DFT results

Q: What does DD-PBE0 give for amorphous InHfZnO with metal composition In:Hf:Zn = 3:1:2 in atomic ratio (remark: a learned potential made the glass; not checked against measurements; larger cells give narrower gaps)?
A: The calculated band gap counting localised tail states as part of the bands is 3.22 eV.

Task: estimate the harmonic transition-state theory on RPBE//rev-vdW-DF2 result for the reaction NH3* + I* → NH2* + HI* on Si-terminated hexagonal MoSi2(10-11).
Answer: log10 of the reverse rate coefficient in s⁻¹ per surface site at 300 °C, for unit coverages of the reacting species 7.3

Task: estimate the HSE06 ΔSCF on r²SCAN+rVV10 geometries result for a surface Cl atom (bonded to Si; level with the surface's top heavy atom; one of 9 alike) of chlorine-passivated Si(111) surface with one Cl per outermost Si atom.
Answer: vacuum-referenced Cl 2p3/2 core-level binding energy calibrated against one experimental peak 204.47 eV

Q: What does RPBE//rev-vdW-DF2 give for the reaction SiHI3* → SiI3* + H* on Si-terminated Mo3Si(110) (remark: not checked against measurements)?
A: The energy of reaction with all species adsorbed separately is -0.30 eV.

Task: estimate the optB86b-vdW on r²SCAN geometries result for Cu solute in Ta in #229 (remark: the same calculation in r2SCAN missed its lab check on differences between solutes).
Answer: equilibrium activation enthalpy of vacancy-assisted diffusion, with its most stable site as the zero of energy 3.79 eV

Task: estimate the r²SCAN on rescaled PBEsol geometries result for a free-standing 0.64 nm diameter [110] nanowire of Pt in Fm-3m (6 atoms per repeat) (remark: this method missed its lab check on elements' work functions).
Answer: work function Φ 5.49 eV

Q: What does r2SCAN meta-GGA give for an O atom (neighbours Zn at 1.92 Å (which has 4 O), In at 2.01 Å (5 O), In at 2.19 Å (2 O); 3.15 Å from the defect) at an O vacancy holding one H (charge -1; as H on metal; the missing O was bonded to 2 In and 1 Ga; nearest metals Ga at 1.9 Å, In at 2.0 Å, In at 3.1 Å, Zn at 3.1 Å and In at 3.8 Å) in low-density amorphous InGaZnO4 (4.75 g/cm³) (remark: not checked against measurements; a learned potential made the glass; it may ionize in a larger cell; metals trap two of the electrons, and in HSE06 such forms are almost never as stable as charge +1; without the cell's charged background, about 0.2 eV higher per unit of positive charge; with the core hole its sign may differ)?
A: The O 1s binding energy shift without final-state effects, relative to the O average in the defect-free film is -0.77 eV and the defect-induced initial-state shift in the O 1s binding energy of the same atom is -0.83 eV.

Task: estimate the HSE06 ΔSCF on r²SCAN+rVV10 geometries result for an F atom (bonded to 4 Mg of the surface) of reacted F2 (split into 2 × F (on Mg)) on clean MgO(100) slab (adsorbate coverage of 0.71 per nm²) (remark: its lab check passed, but had no case like this; other products may be lower).
Answer: F 1s XPS binding energy referred to the vacuum level of the surface before adsorption and calibrated to a single measured peak 689.60 eV

Task: estimate the r²SCAN-D4//ωB97X-D3(BJ) result for dissociative electron capture by gaseous AuF2 to give AuF + F⁻ (remark: not checked against measurements; includes a large, rough spin-orbit shift).
Answer: thermodynamic threshold (T = 0 K) 0.32 eV

Q: What does r²SCAN + dilute-defect thermodynamics give for Al3Nb intermetallic in #139 (D0_22 structure, 0.2 at.% excess Al) (remark: this method missed its lab check on diffusion in compounds)?
A: The effective activation energy of Al vacancy diffusion along the c axis at 300 °C (formation + migration) is 4.03 eV, the Arrhenius activation energy of Dc for the Al antisite-vacancy pair at 300 °C, including defect formation and migration is 6.12 eV and the c-axis effective activation energy for diffusion mediated by Al interstitials at 300 °C, E_f + Em is 4.85 eV.

Q: What does ωB97X-D3(BJ) give for gaseous MoO(Me-amd)2⁻ (doublet, anion of: bis(N,N'-dimethylacetamidinato)oxomolybdenum) (remark: the ion is at best metastable)?
A: The lowest Hirshfeld spin population on one N,N'-dimethylacetamidinato ligand is 0.04 and the highest Hirshfeld spin population on one N,N'-dimethylacetamidinato ligand is 0.86.

Q: What does r²SCAN+rVV10 give for the reaction O-H* + HfCp(NMe2)3 → O-Hf(C5H5)(NMe2)2* + HNMe2 (HfCp(NMe2)3 = (cyclopentadienyl)tris(dimethylamido)hafnium) at a full inhibitor layer of 2,2,6,6-tetramethyl-3,5-heptanedione (enol) (bound by Hthd + OH* → C11H19O2* + H2O; 1.4 per nm²), less one molecule per cell, on amorphous SiO2 with 4.1 OH per nm² (1.45 nm² cell) (remark: not checked against measurements; from a constrained structure, not a true saddle; one patch of a glass that a learned potential made; the slab has a lower form)?
A: The apparent activation energy relative to the separated reactants is -1.11 eV and the increase in TS energy caused by the inhibitor, relative to the uninhibited surface, each at its best site is 0.48 eV.

Q: What does rev-vdW-DF2 give for the reaction Al(CH3CH(CH2)CH3)(CH2CHCH2)* → Al(CH3CH(CH2)CH3)* + CH2CHCH2* on Al/Co-terminated CoAl(110) (remark: this method missed its lab check)?
A: The intrinsic activation energy of the surface step, from the adsorbed reactant is 0.18 eV.

Q: What does harmonic transition-state theory on RPBE//rev-vdW-DF2 give for the reaction Ti(N(CH3)2)4* + H* → Ti(N(CH3)2)3* + HN(CH3)2* on Si-terminated C49-TiSi2(021) (axes a < c < b) (remark: the saddle is only one stage's, and another may be higher; DFT didn't follow the whole path)?
A: The log₁₀(k1/s⁻¹), forward step, per site with θ = 1 for each adsorbed reactant, T = 200 °C is 7.8, the log₁₀(k1/s⁻¹), forward step, per site with θ = 1 for each adsorbed reactant, T = 300 °C is 9.0, the log₁₀(k1/s⁻¹), forward step, per site with θ = 1 for each adsorbed reactant, T = 400 °C is 9.8 and the log10 of the reverse rate coefficient in s⁻¹ per surface site at 300 °C, for unit coverages of the reacting species is 0.2.

Task: estimate the RPBE//r²SCAN+rVV10 result for the etch step (*Ge)2SiF2 + HF(g) → (*Ge)SiF3 + *GeH (HF breaking the Si-Ge back bond; once the site has reacted with 1 F2) on Si0.5Ge0.5(100) (2×1) reconstruction with one F on each atom of the dimers (bonded neighbors of one Si in the initial state: F (1.58 Å), F (1.59 Å), Ge (2.37 Å), Ge (2.37 Å), lateral cell area 1.22 nm²) (remark: not checked against measurements; one random arrangement of the alloy).
Answer: pre-reaction adsorption energy, negative for a bound state -0.08 eV and ΔE from the separated reactants to the product -0.50 eV

Task: estimate the r²SCAN-D4/SMD//B3LYP-D4 with no outer waters result for the reaction [Bi(H2O)8]³⁺ + C5H7O2⁻ ⇌ [Bi(C5H7O2)(H2O)6]²⁺ + 2 H2O in aqueous solution (ligand, in any protonation state: acetylacetonate) (remark: the same calculation in ωB97M-V/SMD missed its lab check; the method's mean absolute error on like measurements is 8.8 log units).
Answer: log10 of the stability constant at 25 °C 17.9

Task: estimate the B2GP-PLYP-D3(BJ)//ωB97X-D3(BJ) result for the unimolecular decomposition of YH2(OH)(g) to YH(OH)(g) and H(g) (remark: not checked against measurements).
Answer: bond dissociation energy D_0 2.91 eV

Q: What does r2SCAN meta-GGA give for O at the Cu(111)/TiN(111) coincidence interface with N-terminated TiN (areal solute density 1/0.66 nm⁻², commensurate 4:3 surface cells, θ = 30°, ε(TiN) = -2.4%, -2.4%) (remark: this method missed its lab check; an idealized interface, with no sites tried inside the TiN)?
A: The Rice-Wang change in work of separation per solute atom, solute on the TiN fracture surface (negative if embrittling) is -0.38 eV and the change in work of separation per unit area, solute on the TiN fracture surface is -0.09 J m-2.

Task: estimate the B3LYP-D4/C-PCM result for the second transition state in the aqueous oxidation of the Si-Si bond of Si(SiH3)(CH3)(OH)-SiH3 (a cluster model of silicon with carbon) by peracetic acid (3 further explicit waters, etchant at 1 mol/L, multistep oxidation; at this point: Si-O forms, Si-Si breaks, O-O breaks and H transfer).
Answer: distance between the central Si and the leaving Si 2.451 Å and magnitude of the imaginary frequency ν‡ 488 cm⁻¹

Task: estimate the r²SCAN-D4/SMD//B3LYP-D4 result for the aqueous cleavage of the Si-C bond of Si(OH)2F-CH2SiH3 (a cluster model of SiC or SiCO) by water (3 further explicit waters, in pure water, associative path) (remark: this method missed its lab check).
Answer: ΔG of the reactant complex vs. separated reactants (25 °C) 4.0 kJ/mol, relative Gibbs energy of the intermediate adduct (25 °C, separated reactants taken as zero) 69.5 kJ/mol, second transition-state free energy at 25 °C for silicon–carbon bond cleavage with 3 hydrogen transfers, referenced to infinitely separated reactants 152.6 kJ/mol and ΔG of the product complex vs. separated reactants (25 °C) -71.9 kJ/mol

Q: What does HSE06 (partly with r²SCAN force constants) + T-matrix and Boltzmann transport give for Zn replacing Sn in rutile SnO2 (defects of charge -2, no scattering by free electrons or holes, mean over crystal directions) (remark: the same calculation in r2SCAN missed its lab check on dopants that give free carriers; the defect's scattering is probably a little low; the change in the bonds probably reaches beyond the atoms calculated)?
A: The κL at room temperature with 1 × 10¹⁷ defects/cm³ is 47.7 W/m·K, the κph (T = 300 K, n_def = 1 × 10¹⁸ cm⁻³) is 47.6 W/m·K, the κ_lat(300 K) at a defect concentration of 1×10¹⁹ cm⁻³ is 46.7 W/m·K, the lattice heat conductivity for 1 × 10²⁰ defects per cubic centimetre at room temperature is 39.9 W/m·K and the phonon heat conductivity for 1 × 10²¹ defects per cubic centimeter at room temperature is 21.3 W/m·K.

Task: estimate the optB88-vdW//rev-vdW-DF2 result for WOI2* → WI2* + O* on the Si-terminated tetragonal WSi2(112) surface (remark: this method puts whole depositions too far uphill; the surface itself rearranges).
Answer: energy of reaction with all species adsorbed separately -0.41 eV

Q: What does rev-vdW-DF2 give for subsurface H interstitial in Cu(111) (H coverage 9.9 atoms/nm² (5 per cell), most weakly bound atom at its most stable subsurface site within 2.15 Å of the surface, the rest staying adsorbed)?
A: The magnitude of the largest host-atom displacement from all H in the simulation cell is 0.16 Å and the substrate distortion energy E_dist per cell from all hydrogen atoms combined is 0.27 eV.

Q: What does ωB97X-D3(BJ) give for gaseous LaH2(NH2)⁻ (doublet, anion of: amidodihydridolanthanum)?
A: The lanthanum–hydrogen distance (centre to ligand) is 2.225 Å, the La–N interatomic distance is 2.320 Å, the θ(H–La–H) is 112 ° and the H–La–N valence angle is 108 °.